Calculations on N_O in amorphous In-Ga-Zn-O (In:Ga:Zn = 1:4:1) (on the site of the oxygen atom that had bonds of 1.82, 1.96 and 2.08 Å to Ga, Zn and In, E_F at the bottom of the conduction band, with respect to ½N2 and ½O2) with r²SCAN (remark: a learned potential made the glass; not checked against measurements, and a related check on crystals missed; one site in one model) yield a ΔE_f (charge +1) of 5.96 eV and a ΔE_f (charge -1) of 4.23 eV.
Calculations on a 180° domain wall of (010) orientation in ZrO2 in its polar orthorhombic Pca2_1 structure (with the tetragonal pattern reversed and the polar layers shifted by half a cell, at +1% biaxial strain across the polar axis) with r2SCAN+rVV10 (remark: not checked against measurements) yield a domain wall energy of 247.1 mJ/m², an E_b for whole-wall migration by one step, oxygen staying within its cation tetrahedron of 382.1 mJ/m², a polarization change across the domain wall, O staying in its cation tetrahedron of 99.8 μC/cm² and an expansion across the domain wall of 4 pm.
With r2SCAN on r2SCAN+rVV10 geometries, we obtain for a surface Cu atom (bonded to 9 Cu, and to F of the adsorbate; level with the adsorbate-free surface's top heavy atom; one of 4 alike) beside reacted F2 (split into 2 × F (on Cu)) on pristine Cu(111) (surface coverage 1.14 nm⁻²) (remark: other products may be lower) an atoms-in-molecules (AIM) charge on Cu in the ground state of 0.20 e and a QTAIM charge of Cu in the presence of the core hole, including the hole's charge of 0.69 e.
With PBEsol + Boltzmann transport, we obtain for rock-salt HfN (remark: the same calculation in r2SCAN missed its lab check) a resistivity due to electron-phonon scattering at 295 K of 10.7 μΩ cm, a resistivity due to electron-phonon scattering at 373 K of 14.3 μΩ cm and a resistivity due to electron-phonon scattering at 673 K of 27.7 μΩ cm.
Calculations on an adlayer of atomic O on Co/Si-terminated CoSi2(110) (1.21 nm² cell) with optB88-vdW//rev-vdW-DF2 (remark: not checked against measurements) yield a mean reaction energy per adsorbate for forming the adlayer from O2(g), at 0.8 nm⁻² of -3.82 eV, a mean reaction energy per adsorbate for forming the adlayer from O2(g), at 2.5 nm⁻² of -3.80 eV and a mean reaction energy per adsorbate for forming the adlayer from O2(g), at 4.9 nm⁻² of -3.79 eV.
Calculations on CH3CH2C* ⟶ CH3CHC* + H* at the Si-terminated (011) facet of IrSi (lattice constants b < a < c) with r2SCAN+rVV10//rev-vdW-DF2 (remark: not checked against measurements) yield a reaction energy E_rxn, non-interacting separate adsorbates of -0.22 eV.
Calculations on an isolated system of one neutral zinc atom and one neutral bismuth atom (lowest-energy spin-unrestricted solution found) with scalar-relativistic r2SCAN (remark: spin-contaminated, so the true ground state's may differ) yield a N_α − N_β at R = 0.4 Å of 1.
Calculations on O_Ni in NiSi(111) (Ni/Si-terminated, site depth 0.3 Å) (lattice constants ordered b < a < c, oxygen displaced from the site upon relaxation) with BEEF-vdW on rescaled rev-vdW-DF2 geometries (remark: the same calculation in rev-vdW-DF2 missed its lab check on pure metals; reference state: a whole plane shifted sideways, so it may depend on the slab's size) yield an E_segr from a like site at 4.0 Å depth to this site (negative if exothermic) of -1.93 eV.
With r²SCAN, we obtain for O diffusion along the Σ13 (31-40)[0001] symmetric tilt grain boundary in hcp Ru (remark: this method missed its lab check) an excess energy of O on a substitutional site over the most favorable O configuration there of 0.58 eV and an energy of the O interstitial relative to the lowest-energy O configuration there of 0.00 eV.
With DD-RSH-CAM, we obtain for As on the O site in corundum-type Ga2O3 (remark: this method missed its lab check) a lowest stable charge state of -1 e.
Calculations on a single O2 molecule in an interstitial position in amorphous InGaZnO4 cooled from the melt at 270 K/ps (at the edge of a void, where it stays an S = 1 O2 molecule at net charge 0, neither O attached to a metal atom) with HSE (remark: a learned potential made the glass; not checked against measurements, and a related check on crystals missed; one site in one model; includes a lasting rearrangement of the glass) yield an effective correlation energy U_eff of -0.18 eV.
With PBE0-D3(BJ)//ωB97X-D3(BJ), we obtain for the gas-phase reaction Hf(MeCp)2(CH3)2 + HOSiH2OSiH2OH → Hf(OSiH2OSiH2OH)(MeCp)2(CH3) + CH4 (second reactant: a molecular model of a pair of neighbouring silanols; surface modeled: silica) (remark: not checked against measurements; a proton relay through the neighboring OH wasn't searched, and can be far lower) an enthalpic barrier at 298 K from infinitely separated reactants along the singlet reaction path of -8.7 kJ mol⁻¹.